cesium lanthanum cadmium bromide (CsLaCdBr6) (space group P-31c) by r2SCAN+rVV10 => mean Bader basin volume (Cs) 40.5 Å³, mean Bader basin volume (La) 21.9 Å³, mean Bader basin volume (Cd) 17.1 Å³, mean Bader basin volume (Br) 42.7 Å³
monoclinic Cu2SiS3 (space group Cc) by r²SCAN => mean Bader basin volume (Cu) 13.3 Å³, mean Bader basin volume (Si) 6.7 Å³, mean Bader basin volume (S) 23.8 Å³
Ca-Bi compound CaBi2 (space group Cmcm) by r2SCAN+rVV10 => mean Bader basin volume (Ca) 15.4 Å³, mean Bader basin volume (Bi) 38.1 Å³
Sc-Mg-Zn compound Sc5MgZn3 (space group P63/mcm) by r²SCAN => mean Bader basin volume (Sc) 13.8 Å³, mean Bader basin volume (Mg) 9.4 Å³, mean Bader basin volume (Zn) 33.8 Å³
radium nickel cobalt sulfide (Ra4Ni3CoS8) (space group Amm2) by r²SCAN => mean Bader basin volume (Ra) 29.4 Å³, mean Bader basin volume (Ni) 11.6 Å³, mean Bader basin volume (Co) 11.7 Å³, mean Bader basin volume (S) 27.4 Å³
cesium aluminum phosphide (Cs3AlP2) (space group P21/c) by r2SCAN+rVV10 => mean Bader basin volume (Cs) 39.9 Å³, mean Bader basin volume (Al) 9.3 Å³, mean Bader basin volume (P) 46.4 Å³
Sr-Mg-Au compound SrMg4Au5 (space group P4/mmm) by r²SCAN => mean Bader basin volume (Sr) 18.2 Å³, mean Bader basin volume (Mg) 5.8 Å³, mean Bader basin volume (Au) 30.2 Å³
barium silver aluminum germanide (Ba2Ag5Al4Ge) (space group Amm2) by r²SCAN => mean Bader basin volume (Ba) 28.5 Å³, mean Bader basin volume (Ag) 26.5 Å³, mean Bader basin volume (Al) 12.8 Å³, mean Bader basin volume (Ge) 25.9 Å³
Ca6SiBi2 (space group P-62m) by r2SCAN+rVV10 => mean Bader basin volume (Ca) 17.5 Å³, mean Bader basin volume (Si) 54.4 Å³, mean Bader basin volume (Bi) 58.6 Å³
BaSn2 (space group I41/amd) by r²SCAN => mean Bader basin volume (Ba) 31.4 Å³, mean Bader basin volume (Sn) 39.0 Å³
GdCuSnTe3 (space group Cmcm) by r2SCAN+rVV10 => mean Bader basin volume (Gd) 18.3 Å³, mean Bader basin volume (Cu) 16.0 Å³, mean Bader basin volume (Sn) 25.5 Å³, mean Bader basin volume (Te) 37.0 Å³
ClO2 (space group Pbca) by r2SCAN+rVV10 => mean Bader basin volume (Cl) 14.2 Å³, mean Bader basin volume (O) 15.6 Å³
Mg-Ir-In compound Mg3Ir2In (space group Cmmm) by r²SCAN => mean Bader basin volume (Mg) 5.5 Å³, mean Bader basin volume (Ir) 29.0 Å³, mean Bader basin volume (In) 24.7 Å³
strontium zirconium nitride (SrZrN2) (space group P4/nmm) by r²SCAN => mean Bader basin volume (Sr) 19.1 Å³, mean Bader basin volume (Zr) 11.8 Å³, mean Bader basin volume (N) 18.6 Å³
HfTi3Bi2 (space group C2/m) by r²SCAN => mean Bader basin volume (Hf) 19.3 Å³, mean Bader basin volume (Ti) 15.6 Å³, mean Bader basin volume (Bi) 36.8 Å³
W-Co-Rh compound W2Co3Rh3 (space group P-6m2) by r²SCAN => mean Bader basin volume (W) 13.5 Å³, mean Bader basin volume (Co) 11.2 Å³, mean Bader basin volume (Rh) 14.5 Å³
barium yttrium fluoride (BaYF5) (space group P4/mmm) by r²SCAN => mean Bader basin volume (Ba) 21.5 Å³, mean Bader basin volume (Y) 11.9 Å³, mean Bader basin volume (F) 13.1 Å³
Y-Ni-In compound Y2NiIn8 (space group P4/mmm) by r²SCAN => mean Bader basin volume (Y) 16.9 Å³, mean Bader basin volume (Ni) 16.0 Å³, mean Bader basin volume (In) 25.4 Å³
Nb-W-Zn compound Nb2WZn (space group P4/mmm) by r²SCAN => mean Bader basin volume (Nb) 15.3 Å³, mean Bader basin volume (W) 19.5 Å³, mean Bader basin volume (Zn) 15.8 Å³
Ba-Pd-Zn compound BaPd2Zn2 (space group I4/mmm) by r²SCAN => mean Bader basin volume (Ba) 25.5 Å³, mean Bader basin volume (Pd) 24.1 Å³, mean Bader basin volume (Zn) 16.1 Å³
chromium boride (Cr3B4) (space group Immm) by r²SCAN => mean Bader basin volume (Cr) 8.7 Å³, mean Bader basin volume (B) 7.9 Å³
SrCo3(P2O7)2 (space group P21/c) by r2SCAN+U => mean Bader basin volume (Sr) 17.2 Å³, mean Bader basin volume (Co) 9.4 Å³, mean Bader basin volume (P) 2.8 Å³, mean Bader basin volume (O) 14.2 Å³
cesium iron oxide (Cs6Fe2O5) (space group Cm) by r2SCAN+U+rVV10 => mean Bader basin volume (Cs) 33.8 Å³, mean Bader basin volume (Fe) 17.2 Å³, mean Bader basin volume (O) 17.8 Å³
La2Cu4AuGa3 (space group P-4m2) by r²SCAN => mean Bader basin volume (La) 21.9 Å³, mean Bader basin volume (Cu) 16.2 Å³, mean Bader basin volume (Au) 23.1 Å³, mean Bader basin volume (Ga) 18.2 Å³
BaNb2N4 (space group Cc) by r²SCAN => mean Bader basin volume (Ba) 28.6 Å³, mean Bader basin volume (Nb) 12.5 Å³, mean Bader basin volume (N) 20.4 Å³
Mg-W-Al compound Mg3W2Al18 (space group Fd-3m) by r²SCAN => mean Bader basin volume (Mg) 7.3 Å³, mean Bader basin volume (W) 41.1 Å³, mean Bader basin volume (Al) 15.7 Å³
CaWO4·2H2O (space group C2/c) by r2SCAN+rVV10 => mean Bader basin volume (Ca) 12.0 Å³, mean Bader basin volume (W) 11.5 Å³, mean Bader basin volume (O) 18.1 Å³, mean Bader basin volume (H) 1.7 Å³
Sc-Ir-Zn-Ga compound ScIr4ZnGa2 (space group P4/mmm) by r²SCAN => mean Bader basin volume (Sc) 8.7 Å³, mean Bader basin volume (Ir) 18.8 Å³, mean Bader basin volume (Zn) 9.6 Å³, mean Bader basin volume (Ga) 10.4 Å³
Sr-Pd-Au compound Sr2PdAu3 (space group Pmm2) by r²SCAN => mean Bader basin volume (Sr) 18.9 Å³, mean Bader basin volume (Pd) 25.7 Å³, mean Bader basin volume (Au) 29.0 Å³
Mg-Rh-Cu compound Mg3Rh2Cu3 (space group Pmmm) by r²SCAN => mean Bader basin volume (Mg) 5.3 Å³, mean Bader basin volume (Rh) 23.9 Å³, mean Bader basin volume (Cu) 16.1 Å³
VFe4Ni15 (space group P4/mmm) by r²SCAN => mean Bader basin volume (V) 9.0 Å³, mean Bader basin volume (Fe) 10.1 Å³, mean Bader basin volume (Ni) 11.2 Å³
Ag-Zn compound AgZn3 (space group Pmm2) by r²SCAN => mean Bader basin volume (Ag) 17.5 Å³, mean Bader basin volume (Zn) 14.0 Å³